Compound	Case	Method	Remark	Result
[Cu(C₂H₅O₇P₂)(H₂O)₄]⁻ anion in water	distorted square pyramidal, doublet, ligand bound by 1 phosphoryl O, protonated at alcohol O and phosphoryl O; ligand, in any protonation state: 1-hydroxyethane-1,1-diphosphonate	ωB97M-V/SMD//B3LYP-D4 with no outer waters	-	partial charge on Cu from IAO population analysis 1.44 e; intrinsic atomic orbital charge on the 1-hydroxyethane-1,1-diphosphonate ligand -2.47 e; ⟨q_IAO⟩ of the H₂O ligands 0.01 e; IAO charge on the most positive H 0.439 e; Cu atomic spin density 0.77
[Cu(C₃H₂O₄)₂(H₂O)]²⁻(aq)	square pyramidal, doublet, ligand bound by 4 carboxyl O; ligand, in any protonation state: malonate	ωB97M-V/SMD//B3LYP-D4 with no outer waters	-	partial charge on Cu from IAO population analysis 1.39 e; mean intrinsic atomic orbital charge per malonate ligand -1.71 e; IAO charge on the water ligand 0.03 e; IAO charge on the most positive H 0.420 e; Cu atomic spin density 0.74
[Cu(C₂H₃O₂)(OH)]⁻ anion in water	linear, singlet, ligand bound by 1 carboxyl O; ligand, in any protonation state: acetate	ωB97M-V/SMD//B3LYP-D4 with no outer waters	-	partial charge on Cu from IAO population analysis 0.66 e; intrinsic atomic orbital charge on the acetate ligand -0.84 e; q_IAO(OH ligand) -0.82 e; IAO charge on the most positive H 0.368 e
aqueous [Cu(C3H6NO3)(H2O)2]	distorted seesaw, singlet, ligand bound by 1 alcohol OH and 1 amine N, protonated at coordinated alcohol O; ligand, in any protonation state: L-serinate	ωB97M-V/SMD//B3LYP-D4 with no outer waters	a structure keeps a stray imaginary mode	partial charge on Cu from IAO population analysis 0.71 e; intrinsic atomic orbital charge on the L-serinate ligand -0.76 e; ⟨q_IAO⟩ of the H₂O ligands 0.03 e; IAO charge on the most positive H 0.438 e
[Cu(NO₃)₂(H₂O)₄] in aqueous solution	octahedral, doublet, ligand bound by 2 O; ligand, in any protonation state: nitrate	ωB97M-V/SMD//B3LYP-D4 with no outer waters	-	partial charge on Cu from IAO population analysis 1.45 e; average NO₃ ligand charge (IAO) -0.82 e; ⟨q_IAO⟩ of the H₂O ligands 0.05 e; IAO charge on the most positive H 0.436 e; Cu atomic spin density 0.79
aqueous [Cu(C2H8N2)(OH)(H2O)2]⁺	square pyramidal, doublet, ligand bound by 2 amine N; ligand, in any protonation state: ethylenediamine	ωB97M-V/SMD//B3LYP-D4 with no outer waters	-	partial charge on Cu from IAO population analysis 1.35 e; intrinsic atomic orbital charge on the ethylenediamine ligand 0.32 e; ⟨q_IAO⟩ of the H₂O ligands 0.06 e; q_IAO(OH ligand) -0.78 e; IAO charge on the most positive H 0.433 e; Cu atomic spin density 0.69
[Cu(OH)₂]⁻ anion in water	singlet state, linear geometry	ωB97M-V/SMD//B3LYP-D4 with no outer waters	-	partial charge on Cu from IAO population analysis 0.65 e; average intrinsic atomic orbital (IAO) charge per OH ligand -0.83 e; IAO charge on the most positive H 0.367 e
aqueous [Cu(H2P2O7)(H2O)5]	octahedral, doublet, ligand bound by 1 phosphoryl O, protonated at phosphoryl O ×2; ligand, in any protonation state: pyrophosphate	ωB97M-V/SMD//B3LYP-D4 with no outer waters	-	partial charge on Cu from IAO population analysis 1.45 e; net charge on the H₂P₂O₇ ligand from IAO population analysis -1.63 e; ⟨q_IAO⟩ of the H₂O ligands 0.04 e; IAO charge on the most positive H 0.439 e; Cu atomic spin density 0.79
[Cu(C₂H₄NO₂)(OH)]⁻ anion in water	linear, singlet, ligand bound by 1 amine N; ligand, in any protonation state: glycinate	ωB97M-V/SMD//B3LYP-D4 with no outer waters	-	partial charge on Cu from IAO population analysis 0.66 e; intrinsic atomic orbital charge on the glycinate ligand -0.84 e; q_IAO(OH ligand) -0.82 e; IAO charge on the most positive H 0.366 e
[Cu(C₅H₇NO₄)(H₂O)₃] in aqueous solution	square pyramidal, doublet, ligand bound by 1 amine N and 1 carboxyl O; ligand, in any protonation state: L-glutamate	ωB97M-V/SMD//B3LYP-D4 with no outer waters	-	partial charge on Cu from IAO population analysis 1.39 e; intrinsic atomic orbital charge on the L-glutamate ligand -1.49 e; ⟨q_IAO⟩ of the H₂O ligands 0.03 e; IAO charge on the most positive H 0.430 e; Cu atomic spin density 0.72
[CuF₃(OH)]²⁻(aq)	square planar, doublet	ωB97M-V/SMD//B3LYP-D4 with no outer waters	-	partial charge on Cu from IAO population analysis 1.44 e; average F ligand charge (IAO) -0.87 e; q_IAO(OH ligand) -0.83 e; IAO charge on the most positive H 0.358 e; Cu atomic spin density 0.74
[CuF₂(OH)(H₂O)]⁻ anion in water	square planar, doublet	ωB97M-V/SMD//B3LYP-D4 with no outer waters	-	partial charge on Cu from IAO population analysis 1.44 e; average F ligand charge (IAO) -0.86 e; IAO charge on the water ligand 0.08 e; q_IAO(OH ligand) -0.81 e; IAO charge on the most positive H 0.433 e; Cu atomic spin density 0.74
[Cu(CH₂N₅)₂]⁻ anion in water	linear, singlet, ligand bound by 2 ring N; ligand, in any protonation state: 5-aminotetrazolate	ωB97M-V/SMD//B3LYP-D4 with no outer waters	-	partial charge on Cu from IAO population analysis 0.65 e; mean intrinsic atomic orbital charge per 5-aminotetrazolate ligand -0.83 e; IAO charge on the most positive H 0.337 e
[Cu(CHO₂)(H₂O)₂] in aqueous solution	distorted T-shaped, singlet, ligand bound by 1 carboxyl O; ligand, in any protonation state: formate	ωB97M-V/SMD//B3LYP-D4 with no outer waters	-	partial charge on Cu from IAO population analysis 0.72 e; net charge on the CHO₂ ligand from IAO population analysis -0.76 e; ⟨q_IAO⟩ of the H₂O ligands 0.02 e; IAO charge on the most positive H 0.442 e
aqueous [Cu(C6H5O)(H2O)5]⁺	octahedral, doublet, ligand bound by 1 phenolic O; ligand, in any protonation state: phenolate	ωB97M-V/SMD//B3LYP-D4 with no outer waters	-	partial charge on Cu from IAO population analysis 1.42 e; intrinsic atomic orbital charge on the phenolate ligand -0.74 e; ⟨q_IAO⟩ of the H₂O ligands 0.06 e; IAO charge on the most positive H 0.438 e; Cu atomic spin density 0.76
[Cu(NO₃)₂(H₂O)₂]⁻ anion in water	tetrahedral, singlet, ligand bound by 2 O; ligand, in any protonation state: nitrate	ωB97M-V/SMD//B3LYP-D4 with no outer waters	-	partial charge on Cu from IAO population analysis 0.75 e; average NO₃ ligand charge (IAO) -0.87 e; ⟨q_IAO⟩ of the H₂O ligands 0.00 e; IAO charge on the most positive H 0.422 e
[Cu(CH₂N₅)(H₂O)₅]+ in aqueous media	octahedral, doublet, ligand bound by 1 ring N; ligand, in any protonation state: 5-aminotetrazolate	ωB97M-V/SMD//B3LYP-D4 with no outer waters	-	partial charge on Cu from IAO population analysis 1.43 e; intrinsic atomic orbital charge on the 5-aminotetrazolate ligand -0.70 e; ⟨q_IAO⟩ of the H₂O ligands 0.06 e; IAO charge on the most positive H 0.441 e; Cu atomic spin density 0.77
[Cu(H₂NSO₃)(H₂O)₃] in aqueous solution	roughly tetrahedral, singlet, ligand bound by 1 amide N; ligand, in any protonation state: sulfamate	ωB97M-V/SMD//B3LYP-D4 with no outer waters	-	partial charge on Cu from IAO population analysis 0.73 e; net charge on the H₂NSO₃ ligand from IAO population analysis -0.79 e; ⟨q_IAO⟩ of the H₂O ligands 0.02 e; IAO charge on the most positive H 0.435 e
[Cu(NH₃)₅]2+ cation in aqueous media	square pyramidal, doublet	ωB97M-V/SMD//B3LYP-D4 with no outer waters	-	partial charge on Cu from IAO population analysis 1.36 e; IAO group charge q(NH₃), mean per ammine ligand 0.13 e; IAO charge on the most positive H 0.338 e; Cu atomic spin density 0.69
[Cu(HPO₄)(H₂O)₄] in aqueous solution	square pyramidal, doublet, ligand bound by 1 phosphoryl O, protonated at phosphoryl O; ligand, in any protonation state: phosphate	ωB97M-V/SMD//B3LYP-D4 with no outer waters	-	partial charge on Cu from IAO population analysis 1.45 e; net charge on the HPO₄ ligand from IAO population analysis -1.61 e; ⟨q_IAO⟩ of the H₂O ligands 0.04 e; IAO charge on the most positive H 0.443 e; Cu atomic spin density 0.77
aqueous [Cu(NH3)4(H2O)2]²⁺	octahedral, doublet	ωB97M-V/SMD//B3LYP-D4 with no outer waters	-	partial charge on Cu from IAO population analysis 1.34 e; IAO group charge q(NH₃), mean per ammine ligand 0.15 e; ⟨q_IAO⟩ of the H₂O ligands 0.03 e; IAO charge on the most positive H 0.417 e; Cu atomic spin density 0.69
[Cu(C₃H₆NO₃)(H₂O)₄]+ in aqueous media	octahedral, doublet, ligand bound by 1 amine N and 1 carboxyl O, protonated at alcohol O; ligand, in any protonation state: L-serinate	ωB97M-V/SMD//B3LYP-D4 with no outer waters	-	partial charge on Cu from IAO population analysis 1.40 e; intrinsic atomic orbital charge on the L-serinate ligand -0.60 e; ⟨q_IAO⟩ of the H₂O ligands 0.05 e; IAO charge on the most positive H 0.438 e; Cu atomic spin density 0.74
aqueous [Cu(C2H4NO2)(H2O)4]⁺	octahedral, doublet, ligand bound by 1 amine N and 1 carboxyl O; ligand, in any protonation state: glycinate	ωB97M-V/SMD//B3LYP-D4 with no outer waters	-	partial charge on Cu from IAO population analysis 1.40 e; intrinsic atomic orbital charge on the glycinate ligand -0.66 e; ⟨q_IAO⟩ of the H₂O ligands 0.06 e; IAO charge on the most positive H 0.438 e; Cu atomic spin density 0.74
[Cu(C₃H₄N₂)(H₂O)₂]+ in aqueous media	distorted T-shaped, singlet, ligand bound by 1 ring N, protonated at ring N; ligand, in any protonation state: imidazole	ωB97M-V/SMD//B3LYP-D4 with no outer waters	-	partial charge on Cu from IAO population analysis 0.72 e; intrinsic atomic orbital charge on the imidazole ligand 0.15 e; ⟨q_IAO⟩ of the H₂O ligands 0.06 e; IAO charge on the most positive H 0.441 e